Computed values

Hf2ZnC (space group P63/mmc, No. 194), (10-10)-oriented surface, 14.0 Å film by DFT-PBEsol → N(E) within ~0.2 eV of EF 0.636 states/eV per atom
HfAgZn, (100) surface slab, about 8 Å thick (on the ordered crystal's own axes), with Cu for the outermost Ag by DFT-PBEsol → average nearest-neighbor distance 2.674 Å, thickness t measured between outermost atomic centres 6.542 Å, substituent–host nearest-neighbor distance in the film 2.409 Å
Nb2Au (space group P4/nmm, No. 129), (1 0 0)-oriented surface, 5.0 Å film by DFT-HSE06 → calculated band gap 0.0 eV
MgNi5 (space group Cmmm), (100) surface, 10.7 Å film by SOGGA → workfunction 4.5 eV
MgZrRh (space group P4/nmm, No. 129), (1 0 0)-oriented surface, 13.0 Å film by r2SCAN-L → workfunction 3.9 eV
In5Sn2Bi4 (space group P2/m, No. 10) by DFT-r2SCAN → N(E) within ~0.4 eV of EF 0.467 states/eV per atom
PtAu2Sn3 (space group R-3c, No. 167) by DFT-HSE06 → N(E) within ~0.4 eV of EF 0.289 states/eV per atom
YRhBC (space group P4/nmm), neutral Rh vacancy, 32-atom cell by optB86b-vdW → N(E) within ~0.4 eV of EF 0.383 states/eV per atom
YCoBN (space group P4/nmm, No. 129) by PBEsol+DMFT → largest paramagnetic-state d-shell local moment at long times 0.114 μB, largest instantaneous d-shell moment m_inst 1.422 μB
β-PdCu, Re on the Cu site, 1 in 16 by r2SCAN+SOC → N(E) within ~0.4 eV of EF 0.515 states/eV per atom
tetragonal Heusler Rh2CoSb by DFT (LDA) → calculated band gap 0.0 eV
Ta2NbMoSe8 (space group Imm2, No. 44) by HSE03 → N(E) within ~0.4 eV of EF 0.496 states/eV per atom